{"compound": "RhRuO4", "space_group": "Cmmm", "method": "r2SCAN meta-GGA", "largest atom-resolved magnetic moment [μB]": 0.38, "net magnetization [T]": 0.00, "unsigned degree of spin polarisation at EF [%]": 0.00, "energy gain of the FM state over the most stable alternative spin configuration [meV per magnetic atom]": -13}
{"compound": "orthorhombic CsLuCdTe₃", "space_group": "Cmcm", "method": "the Wannier-Mott model (on r2SCAN's masses and permittivity)", "remark": "by the Wannier-Mott model", "first singlet exciton binding energy using G0W0 levels [eV]": 0.088}
{"compound": "rhombohedral Rb₂Sr₃I₈", "space_group": "R3̄m", "method": "r2SCAN meta-GGA", "net magnetic moment μ [μ_B/atom]": 0.00}
{"compound": "orthorhombic Ca₂InSbN₄", "space_group": "Pmn2₁", "method": "the RPA on the volume (on r2SCAN's orbitals)", "RPA equilibrium volume [Å³/atom]": 16.58}
{"compound": "orthorhombic Cs₂ZrSe₃", "space_group": "Cmcm", "method": "r2SCAN+rVV10", "volume per atom [Å³/atom]": 36.8}
{"compound": "orthorhombic NaCuSe₂", "space_group": "Pnnm", "system": "(010) surface", "method": "r2SCAN meta-GGA", "E_surf [J m⁻²]": 0.22}
{"compound": "tetragonal Mn₃Ga₂Al₂", "space_group": "I4/mmm", "method": "r2SCAN meta-GGA", "largest atom-resolved magnetic moment [μB]": 3.23, "net magnetization [T]": 0.40, "unsigned degree of spin polarisation at EF [%]": 13, "energy gain of the FM state over the most stable alternative spin configuration [meV per magnetic atom]": -35}
{"compound": "orthorhombic Ta₆Mo₅Fe", "space_group": "Immm", "method": "r2SCAN meta-GGA", "theoretical density [g/cm3]": 13.77, "energy relative to competing phases [meV/atom]": 25, "cohesion energy [eV per atom]": 6.87, "DOS at EF [per eV per atom]": 0.56}